Calculated properties

At the HSE06 level, Se replacing N (site 2 of 3) in SrZnC2N4 (P21/m, no. 11) (1 out of 16) shows a substitution energy of 2.58 eV.

At the MACE-MPA-0 (machine-learned potential) level, Ge replacing Si (site 2 of 4) in Pd3NiSi4 (Pm, no. 6) (1 out of 16) shows a substitution energy of 0.28 eV.

At the r2SCAN+D3(BJ) level, Nb substituting for V in Ca3V2O8 (C2/m) (1 in 8) shows a substitution energy of -0.13 eV.

At the r2SCAN level, Ce replacing W in scheelite-type BaWO4 (I41/a, no. 88) (1 out of 4) shows a substitution energy of 3.22 eV.

At the optPBE-vdW level, As substituting for Si in Co2AlSi (Fm-3m) (1 in 8) (remark: doubtful: it includes the strain energy of another functional's geometry) shows a substitution energy of 1.69 eV.

According to HSE06, Sc substituting for Ba in BaY2O4 (Cmcm) (1 in 4) has a substitution energy of 1.09 eV.

According to HSE06, Au substituting for Cu in Ca4Cu (Pm-3m) (1 in 8) (remark: doubtful: it includes the strain energy of another functional's geometry) has a substitution energy of -1.49 eV.

According to r2SCAN+SOC, Pb substituting for W in W (Im-3m) (1 in 54) (remark: doubtful) has a substitution energy of 3.23 eV.

According to PBEsol, Te replacing Cl (site 2 of 3) in Na4AgCl5 (C2/m, no. 12) (1 out of 15) has a substitution energy of 3.95 eV.

At the HSE06 level, Ga replacing In (site 2 of 2) in ordered In0.75Al0.25Sb (I-42m, no. 121) (1 out of 12) shows a substitution energy of 0.02 eV.

According to PBEsol, Pt replacing Ni in TiNiAl2 (P3m1, no. 156) (1 out of 9) has a substitution energy of -1.07 eV.

According to PBEsol, W replacing Sc (next to 3 Si and 3 Te) in Sc8Si3Te4Se (R-3m, no. 166) (1 out of 16) has a substitution energy of 3.24 eV.

According to optB88-vdW, Re replacing Mn in MnAl12 (Im-3, no. 204) (1 out of 4) (remark: doubtful: it includes the strain energy of another functional's geometry) has a substitution energy of -0.50 eV.

According to r2SCAN+D3(BJ), Ga replacing Ti in ZrTiSnS6 (P3m1, no. 156) (1 out of 4) has a substitution energy of 3.71 eV.

According to PBEsol, Pb substituting for Al (site 1 of 2) in MnAl3 (I4/mmm) (1 in 27) has a substitution energy of 2.62 eV.

At the rVV10 level, Se replacing Cl (site 2 of 4) in ordered Ga0.5Al0.5Cl2 (P21/c, no. 14) (1 out of 16) shows a substitution energy of 2.75 eV.